DFT results

r2SCAN with HSE06 band edges run on β-B2O3, germanium replacing boron (Ge_B), in the growth that favours it most (remark: further charges may be stable) finished: defect formation energy at mid-gap = 3.77 eV
r2SCAN+rVV10 with HSE06 band edges run on Cd2SeS (P3m1, #156), vacant sulfur site (Va_S), in the growth that favours it most (remark: further charges may be stable) finished: defect formation energy at mid-gap = 1.34 eV